{"formula": "wurtzite-type Zn₀.₆₇Mg₀.₃₃O containing Si at 2.08% of cation sites and charge-balancing cation vacancies at 2.08% of cation sites", "case": "stress-free, one quasi-random Zn30Mg16SiO48 cell, single domain", "xc": "PBEsol", "remark": "the same calculation in r2SCAN+rVV10 missed its lab check", "d33 [pm/V]": 16.1, "d31 [pm/V]": -7.6, "d15 [pm/V]": -11.8, "piezoelectric strain coefficient d33,f of a laterally clamped film, along c [pm/V]": 8.08}
{"formula": "aqueous oxidation of the Si-Sb bond of SiF3-SbH2 (a cluster model of antimony-doped silicon) by peracetic acid", "case": "3 further explicit waters, etchant at 1 mol/L, multistep oxidation", "xc": "PBE0-D3(BJ)/SMD//B3LYP-D4", "remark": "this method missed its lab check", "Gibbs free energy barrier at 25 °C (largest rise from the reactants or any preceding minimum) [kJ mol⁻¹]": 42.1, "base-10 logarithm of the per-bond Eyring rate in s⁻¹ at 25 °C and an etchant concentration of 1 mol L⁻¹": 5.4}